Computed values

Hf3Zr2VN6 in P3m1 was studied in DFT-PBEsol, where its elastic constant C33 equals 559.6 GPa, its elastic constant C44 equals 107.5 GPa, its Poisson's ratio (Hill average) equals 0.273, its longitudinal speed of sound in a polycrystal equals 6.641 km/s, its transverse speed of sound in a polycrystal equals 3.709 km/s and its elastic Debye temperature equals 551.7 K. Within DFT-r2SCAN, Ca3Al3Ge2NbO14 in P321 is found to have an elastic constant C33 of 239.1 GPa, an elastic constant C44 of 49.79 GPa, a Poisson's ratio (Hill average) of 0.318, a longitudinal speed of sound in a polycrystal of 6.628 km/s, a transverse speed of sound in a polycrystal of 3.423 km/s and an elastic Debye temperature of 495.2 K. Within DFT-r2SCAN, TaNiGa2 in P4/mmm, #123 is found to have an elastic constant C33 of 270.6 GPa, an elastic constant C44 of 99.67 GPa, a Poisson's ratio (Hill average) of 0.297, a longitudinal speed of sound in a polycrystal of 5.056 km/s, a transverse speed of sound in a polycrystal of 2.717 km/s and an elastic Debye temperature of 373.0 K. Within DFT-r2SCAN, In4Al2Sb3As3 in P-4m2 is found to have an elastic constant C33 of 79.84 GPa, an elastic constant C44 of 36.32 GPa, a Poisson's ratio (Hill average) of 0.276, a Vickers hardness (empirical estimate) of 4.309 GPa, a longitudinal speed of sound in a polycrystal of 4.242 km/s and a transverse speed of sound in a polycrystal of 2.358 km/s.